free-standing 2H-WS2 monolayer with an Cr interstitial inside the layer was studied in r²SCAN+rVV10 (remark: the same atoms are lower as another defect; not checked against measurements), where its binding energy of the free neutral atom to the sheet (positive if bound) equals -1.09 eV.

copper adatom on a free-standing trigonal-prismatic (2H) MoS2 monolayer was studied in DFT-HSE06 (remark: not checked against measurements), where its binding energy of the free neutral atom to the sheet (positive if bound) equals 0.96 eV.

Within DFT-HSE06, Li adsorbed on free-standing single-layer InSe (remark: depends on the cell's size; not checked against measurements) is found to have a binding energy of the free neutral atom to the sheet (positive if bound) of 1.70 eV.

silicon adatom on free-standing monolayer hexagonal BN was studied in rev-vdW-DF2 (remark: not checked against measurements), where its binding energy of the free neutral atom to the sheet (positive if bound) equals 0.75 eV.

Pd adsorbed on free-standing monolayer 1T-SnS2 was studied in r²SCAN+rVV10 (remark: not checked against measurements), where its binding energy of the free neutral atom to the sheet (positive if bound) equals 3.63 eV.

Within rev-vdW-DF2, a single-atom F adsorbate on free-standing puckered SnS monolayer (remark: not checked against measurements) is found to have a binding energy of the free neutral atom to the sheet (positive if bound) of 3.50 eV.

in-layer W_int in 2H-WSe2 (free-standing monolayer, εxx = εyy = +2%) was studied in r²SCAN+rVV10 (remark: the same atoms are lower as another defect; not checked against measurements), where its binding energy of the free neutral atom to the sheet (positive if bound) equals 3.96 eV.

Within DFT-HSE06, an adatom of Pd on free-standing monolayer 2H-MoTe2 (remark: not checked against measurements) is found to have a binding energy of the free neutral atom to the sheet (positive if bound) of 1.94 eV.

interstitial Ga inside the layer of free-standing monolayer GaSe was studied in r²SCAN+rVV10 (remark: the same atoms are lower as another defect; not checked against measurements), where its binding energy of the free neutral atom to the sheet (positive if bound) equals 0.21 eV.

Within rev-vdW-DF2, interstitial B inside the layer in free-standing monolayer 2H-MoSe2 (remark: not checked against measurements) is found to have a binding energy of the free neutral atom to the sheet (positive if bound) of 3.47 eV.